Simulation summary

alpha-quartz SiO$_2$, Al–C complex (Al$_{Si}$–C$_{O}$), charge +1; r2SCAN (remark: such values missed their lab check); initial-state O 1s binding-energy shift from the perfect crystal (one atom 1.6 Å from the defect's centre) 3.38 eV; initial-state O 1s binding-energy shift from the perfect crystal (one atom 1.9 Å from the defect's centre) -0.02 eV; initial-state O 1s binding-energy shift from the perfect crystal (one atom 2.1 Å from the defect's centre) -0.17 eV; initial-state Si 2p binding-energy shift from the perfect crystal (one atom 2.7 Å from the defect's centre) 0.92 eV; initial-state O 1s binding-energy shift from the perfect crystal (one atom 2.9 Å from the defect's centre) 2.56 eV; initial-state O 1s binding-energy shift from the perfect crystal (one atom 3.2 Å from the defect's centre) 1.18 eV
InGaZnO4 (space group P2/m), vanadium (V, which isn't a vacancy) on Ga's site, Ga and Zn ordered in rows, charge +2; r2SCAN (remark: such values missed their lab check); initial-state O 1s binding-energy shift from the perfect crystal (one atom 1.7 Å from the defect's centre) 1.92 eV; initial-state O 1s binding-energy shift from the perfect crystal (one atom 1.8 Å from the defect's centre, the lower in value of 2 sorts there) 1.49 eV; initial-state O 1s binding-energy shift from the perfect crystal (mean over 2 atoms 1.8 Å from the defect's centre, the higher in value of 2 sorts there) 1.71 eV; initial-state O 1s binding-energy shift from the perfect crystal (one atom 2.2 Å from the defect's centre) 0.98 eV; initial-state O 1s binding-energy shift from the perfect crystal (one atom 3.9 Å from the defect's centre) 0.88 eV
baddeleyite (ZrO$_2$), Si–O complex (Si$_{Zr}$–O$_{i}$), charge -2, on the O site with 3 Zr at 2.05 to 2.16 Å; r2SCAN (remark: such values missed their lab check); initial-state O 1s binding-energy shift from the perfect crystal (one atom 3.2 Å from the defect's centre) -0.56 eV; initial-state O 1s binding-energy shift from the perfect crystal (one atom 3.3 Å from the defect's centre) -0.95 eV; initial-state O 1s binding-energy shift from the perfect crystal (one atom 3.8 Å from the defect's centre) -0.67 eV; initial-state O 1s binding-energy shift from the perfect crystal (one atom 4.1 Å from the defect's centre, the lower in value of 2 sorts there) -0.50 eV; initial-state O 1s binding-energy shift from the perfect crystal (one atom 4.1 Å from the defect's centre, the higher in value of 2 sorts there) 0.11 eV; initial-state O 1s binding-energy shift from the perfect crystal (one atom 4.4 Å from the defect's centre) 0.15 eV
monoclinic HfO$_2$, Ti–O complex (Ti$_{Hf}$–O$_{i}$), charge 0, on the O site with 3 Hf at 2.04 to 2.14 Å; r2SCAN (remark: such values missed their lab check); initial-state O 1s binding-energy shift from the perfect crystal (one atom 1.2 Å from the defect's centre) 2.72 eV; initial-state O 1s binding-energy shift from the perfect crystal (one atom 1.4 Å from the defect's centre) 1.91 eV; initial-state O 1s binding-energy shift from the perfect crystal (one atom 1.9 Å from the defect's centre) 0.08 eV; initial-state O 1s binding-energy shift from the perfect crystal (one atom 2.1 Å from the defect's centre) 0.21 eV; initial-state O 1s binding-energy shift from the perfect crystal (one atom 2.2 Å from the defect's centre) -0.25 eV; initial-state O 1s binding-energy shift from the perfect crystal (one atom 2.6 Å from the defect's centre) 0.47 eV
rutile SnO$_2$ (space group P4$_2$/mnm), N–Sb complex (N$_{O}$–Sb$_{Sn}$), charge 0; r2SCAN (remark: such values missed their lab check); initial-state O 1s binding-energy shift from the perfect crystal (mean over 2 atoms 3.9 Å from the defect's centre) -0.15 eV
HfZrO4 (space group Pc), N on O's site, polar orthorhombic phase, Hf and Zr in alternate (001) planes, charge -1, on the O site with 2 Hf at 2.12 to 2.24 Å and 2 Zr at 2.15 to 2.26 Å; r2SCAN (remark: such values missed their lab check); initial-state O 1s binding-energy shift from the perfect crystal (one atom 3.4 Å from the defect's centre) -0.16 eV; initial-state O 1s binding-energy shift from the perfect crystal (one atom 3.5 Å from the defect's centre, the lower in value of 2 sorts there) -0.16 eV; initial-state O 1s binding-energy shift from the perfect crystal (one atom 3.5 Å from the defect's centre, the higher in value of 2 sorts there) -0.10 eV; initial-state O 1s binding-energy shift from the perfect crystal (one atom 3.7 Å from the defect's centre) -0.22 eV; initial-state O 1s binding-energy shift from the perfect crystal (one atom 4.2 Å from the defect's centre) -0.24 eV; initial-state O 1s binding-energy shift from the perfect crystal (one atom 4.3 Å from the defect's centre) -0.24 eV
cubic Y$_2$O$_3$ (space group Ia$\bar{3}$), Si–O complex (Si$_{Y}$–O$_{i}$), charge +1, on the Y site with 6 O at 2.25 to 2.33 Å; r2SCAN (remark: such values missed their lab check); initial-state O 1s binding-energy shift from the perfect crystal (one atom 0.9 Å from the defect's centre) 3.51 eV; initial-state O 1s binding-energy shift from the perfect crystal (one atom 1.9 Å from the defect's centre) 1.35 eV; initial-state O 1s binding-energy shift from the perfect crystal (one atom 2.0 Å from the defect's centre) 1.37 eV; initial-state O 1s binding-energy shift from the perfect crystal (one atom 2.1 Å from the defect's centre) 2.85 eV; initial-state O 1s binding-energy shift from the perfect crystal (one atom 2.3 Å from the defect's centre) 1.26 eV; initial-state O 1s binding-energy shift from the perfect crystal (one atom 2.8 Å from the defect's centre) -0.29 eV
β-Ga$_2$O$_3$ (space group C2/m), Zn–H complex (Zn$_{Ga}$–H$_{i}$), charge 0, on the Ga site with 4 O at 1.84 to 1.87 Å; r2SCAN (remark: such values missed their lab check); initial-state O 1s binding-energy shift from the perfect crystal (one atom 1.1 Å from the defect's centre) 1.13 eV; initial-state O 1s binding-energy shift from the perfect crystal (one atom 2.0 Å from the defect's centre) -0.38 eV; initial-state O 1s binding-energy shift from the perfect crystal (one atom 2.4 Å from the defect's centre, the lower in value of 2 sorts there) -0.66 eV; initial-state O 1s binding-energy shift from the perfect crystal (one atom 2.4 Å from the defect's centre, the higher in value of 2 sorts there) 0.62 eV; initial-state O 1s binding-energy shift from the perfect crystal (one atom 2.8 Å from the defect's centre) -0.54 eV; initial-state O 1s binding-energy shift from the perfect crystal (mean over 2 atoms 2.9 Å from the defect's centre) 0.03 eV
wurtzite BeO (space group P63mc), vacancy of Be next to a vacancy of O, charge 0; r2SCAN (remark: such values missed their lab check); initial-state O 1s binding-energy shift from the perfect crystal (mean over 2 atoms 2.2 Å from the defect's centre, the lower in value of 2 sorts there) -1.79 eV; initial-state O 1s binding-energy shift from the perfect crystal (one atom 2.2 Å from the defect's centre, the higher in value of 2 sorts there) -1.68 eV; initial-state O 1s binding-energy shift from the perfect crystal (mean over 2 atoms 3.4 Å from the defect's centre) 0.66 eV
α-Al$_2$O$_3$ (space group R$\bar{3}$c), La–H complex (La$_{Al}$–H$_{i}$), charge -1; r2SCAN (remark: such values missed their lab check); initial-state O 1s binding-energy shift from the perfect crystal (one atom 1.7 Å from the defect's centre) -1.20 eV; initial-state O 1s binding-energy shift from the perfect crystal (one atom 1.9 Å from the defect's centre) -1.13 eV; initial-state O 1s binding-energy shift from the perfect crystal (one atom 2.4 Å from the defect's centre) -0.47 eV; initial-state O 1s binding-energy shift from the perfect crystal (mean over 2 atoms 2.5 Å from the defect's centre) -0.74 eV; initial-state O 1s binding-energy shift from the perfect crystal (one atom 2.8 Å from the defect's centre) -0.50 eV; initial-state O 1s binding-energy shift from the perfect crystal (one atom 3.2 Å from the defect's centre) -0.80 eV
wurtzite ZnO (space group P6$_3$mc), Bi at the Zn position (Bi$_{Zn}$), charge +1; r2SCAN (remark: such values missed their lab check); initial-state O 1s binding-energy shift from the perfect crystal (mean over 4 atoms 2.2 Å from the defect's centre) 0.75 eV; initial-state O 1s binding-energy shift from the perfect crystal (one atom 3.1 Å from the defect's centre) 0.61 eV
bixbyite In2O3 (space group Ia-3), N on O's site next to W on In's site, charge +2, on the In site with 6 O at 2.13 to 2.23 Å; r2SCAN (remark: such values missed their lab check); initial-state O 1s binding-energy shift from the perfect crystal (one atom 2.1 Å from the defect's centre) 1.48 eV; initial-state O 1s binding-energy shift from the perfect crystal (one atom 2.3 Å from the defect's centre, the lower in value of 2 sorts there) 0.95 eV; initial-state O 1s binding-energy shift from the perfect crystal (one atom 2.3 Å from the defect's centre, the higher in value of 2 sorts there) 1.56 eV; initial-state O 1s binding-energy shift from the perfect crystal (one atom 2.4 Å from the defect's centre) 1.48 eV; initial-state O 1s binding-energy shift from the perfect crystal (one atom 3.2 Å from the defect's centre) 0.71 eV; initial-state O 1s binding-energy shift from the perfect crystal (one atom 3.5 Å from the defect's centre, the lower in value of 2 sorts there) 0.64 eV